When Ti3CrB4 (space group Pmmm) is calculated with r2SCAN, the fractional change in magnetic moment per fractional change in volume is 2.65 and the bulk modulus B is 214 GPa.
When SrSF (space group C2/m) is calculated with r2SCAN, the elastic tensor component C44 is 30.4 GPa, the elastic tensor component C55 is 30.1 GPa, the elastic tensor component C66 is 36.8 GPa, the elastic tensor component C15 is -0.8 GPa, the elastic tensor component C25 is -3.2 GPa and the elastic tensor component C35 is 14.0 GPa.